We ran PBEsol ΔSCF on r2SCAN+rVV10 geometries on a surface Hf atom (bonded to 6 O, and to N of the adsorbate; 1.6 Å below the adsorbate-free surface's top heavy atom) beside the adsorbed product of the step (O)2Hf(NMe2)2* + H2O → (O)2Hf(NMe2)(OH)* + HNMe2 (earlier: Hf(NMe2)4 binds at O-H and loses NMe2 as HNMe2, then the grafted group loses NMe2 as HNMe2 to another O-H) on hydroxylated monoclinic HfO2(-111), with 2.3 terminal OH and 2.3 bridging OH per nm² (coverage 0.76 per nm²) (remark: its lab check passed, but had no case like this; the product may have lower forms; less sure for a transition metal in a compound) and found that its core-level Hf 4f7/2 binding-energy shift (relative to the substrate's own line) is 0.08 eV.
We ran ωB97M-V//ωB97X-D3(BJ) on the Zn(OAc)⁺ + Cl + 2e⁻ channel in electron ionization of gaseous ZnCl(OAc) (remark: not checked against measurements) and found that its thermochemical threshold energy at 0 K is 12.40 eV.
We ran CCSD(T)//ωB97X-D3(BJ) on the vapor-phase conversion of SnCl₄ and Al(CH₃)₃ into Sn(CH₃)Cl₃ and Al(CH₃)₂Cl by exchange of ligands (remark: not checked against measurements; its basis overbinds saddles with such heavy atoms, so the barrier is probably too low) and found that its activation enthalpy at 298 K (from separated reactants, singlet path) is -6.7 kJ/mol.
When the reaction Mo(NtBu)2(NMe2)* + H2 → MoH(NtBu)(NHtBu)(NMe2)* on non-crystalline Al₂O₃ with 7.2 OH groups per square nanometre and Mo(=NtBu)2(NMe2) grafted onto O by dimethylamine elimination between Mo(=NtBu)2(NMe2)2 and a surface O-H group (2.22 nm² cell, gas at 10 Pa) is calculated with transition-state theory on r2SCAN+rVV10 (remark: not checked against measurements; one patch of a glass that a learned potential made; the precursor's own reaction is doubtful; the product can fall back, so it assumes a further step that takes 1 s; the slab has a lower form; with estimated vibrations), the log10 of the net rate per site in s⁻¹, ignoring competing reactions (150 °C) is -15.7, the log10 of the net rate per site in s⁻¹, ignoring competing reactions (250 °C) is -12.3, the log10 of the net rate per site in s⁻¹, ignoring competing reactions (350 °C) is -11.4 and the log10 of the net rate per site in s⁻¹, ignoring competing reactions (450 °C) is -11.5.
When the aqueous half-reaction [SnF2(OH)2(H2O)2] + 2 e⁻ ⇌ [SnF2(OH)2]²⁻ + 2 H2O is calculated with DLPNO-CCSD(T)/CBS//B3LYP-D4 plus ωB97M-V/SMD solvation with no outer waters and a literature proton hydration energy (remark: the same calculation in ωB97M-V/SMD missed its lab check; the method's mean absolute error on like measurements is 0.29 V), the standard reduction potential vs SHE is -0.54 V.
We ran RPBE on interstitial N at the coincidence interface of Si-terminated NiSi2(111) with Ta-terminated WC-type TaN(0001) (one solute atom per 0.88 nm², matched at 7:12 surface cells, rotated by 10.9°, TaN strained by -1% and -1%) (remark: the same calculation in r2SCAN missed its lab check; an idealized interface, with no sites tried inside the TaN; the conductor would break within itself first) and found that its Rice-Wang change in the work of separation per solute atom (negative if embrittling) (solute on the TaN fracture surface) is -2.00 eV.
When an O atom (bonded to 3 In; 2.56 Å from the defect) at interstitial H (charge +1; as a hydroxyl; nearest metals In at 2.6 Å, In at 2.6 Å, In at 2.8 Å, In at 2.8 Å and In at 3.5 Å) in amorphous In2O3 is calculated with LAK on r2SCAN geometries (remark: such values missed their lab check; a learned potential made the glass), the quadrupole coupling C_Q of ¹⁷O is 4.24 MHz.
We ran HSE06-D3//r2SCAN+rVV10 on benzene adsorbed on bare monoclinic WO3(001) (coverage 0.92 per nm², intact) and found that its adsorption energy (negative if bound) is -0.69 eV.
We ran r2SCAN on r2SCAN+rVV10 geometries on a C atom (bonded to 3 H and Hf) of intact adsorbed HfCp2Me2 on O(2×2)/Ru(0001) surface with hcp-site O at 1/4 ML coverage (coverage 0.99 per nm²) (remark: at best metastable, as a reacted form is lower; the hole is probably overscreened in this small cell) and found that its Bader charge of C (with the core hole, counting its charge) is -1.22 e and its adsorbate's gain of Bader electrons with the core hole (which overstates the charge transfer) is 0.60.
When Re (single atom) / free-standing pristine 1L 1H-WSe₂ (where it lands, in a periodic sheet of 81 atoms) is calculated with HSE06+rVV10 on r2SCAN+rVV10 geometries, the highest filled level relative to the vacuum (on the atom's side) is -4.84 eV and the lowest empty level relative to the vacuum (on the atom's side) is -3.73 eV.
We ran r2SCAN ΔSCF on a Zn atom (with a share of the trapped electrons; neighbours O at 1.97, 2.03 and 2.11 Å; nearest metal In at 2.73 Å; 2.41 Å from the defect) at interstitial H (charge -1; as a hydroxyl; nearest metals Zn at 2.4 Å, Zn at 2.5 Å, In at 2.5 Å, In at 2.6 Å and In at 2.7 Å) in amorphous indium zinc oxide with an atomic In:Zn ratio of 1:1 (remark: not checked against measurements; a learned potential made the glass; it may ionize in a larger cell; metals trap two of the electrons, and in HSE06 such forms are almost never as stable as charge +1; includes a lasting rearrangement of the glass; without the cell's charged background, about 0.2 eV higher per unit of positive charge) and found that its core-level Zn 2p binding-energy shift (relative to its element's mean in the defect-free film) is -0.12 eV.
When Zn on Ga's site next to interstitial H in InGaZnO4 (P2/m) (Ga and Zn ordered in rows, charge +1, spin 1/2, about C1 symmetry, nucleus: Zn with 4 O at 1.93 to 1.99 Å, 2.48 Å from the atom with the most spin) is calculated with PBEsol on HSE06 geometries (remark: the isotropic part lacks core polarization), the isotropic ⁶⁷Zn hyperfine coupling a is -12.8 MHz and the axial ⁶⁷Zn hyperfine coupling b (A∥ = a + 2b) is 4.19 MHz.
When 6.25 cat.% La + 3.12 cat.% Ge co-doped tetragonal ZrO₂ (P42/nmc) with compensating O vacancies on 1.56% of O sites (stress-free, one quasi-random Zr29La2GeO63 cell) is calculated with r2SCAN+rVV10 (remark: not checked against measurements), the mean optical permittivity is 5.01.
We ran r2SCAN+rVV10 on rescaled rev-vdW-DF2 geometries on C incorporated interstitially just under the mixed Al–Rh termination of RhAl(110) (1.3 C atoms/nm², most stable site 2.15 to 4.3 Å deep) (remark: the same calculation in rev-vdW-DF2 missed its lab check on pure metals) and found that its absorption energy (C taken from gaseous CH4 minus 2 H2, negative if exothermic) is 5.27 eV and its energy relative to C on the surface is 2.06 eV.
We ran transition-state theory on optB88-vdW//r2SCAN+rVV10 on RuO4 adsorbed on a full inhibitor layer of HCOOH (bound by HCOOH + OH* → CHO2* + H2O; 4.1 per nm²) on a-SiO₂ with an OH site density of 4.1 sites/nm² (1.45 nm² cell, gas at 10 Pa) (remark: not checked against measurements; one patch of a glass that a learned potential made; the slab has a lower form; with estimated vibrations) and found that its log10 of the equilibrium fractional coverage by the intact molecule, ignoring reactions (250 °C) is -5.0.
We ran DFT (r2SCAN) on cubic AlPd (P2₁3) (remark: not checked against measurements) and found that its Schottky defect formation energy per formula unit (defects far apart) is 3.44 eV, its antisite pair formation energy (defects far apart) is 3.14 eV, its Pd Frenkel pair formation energy (defects far apart) is 5.06 eV and its Al Frenkel pair formation energy (defects far apart) is 5.54 eV.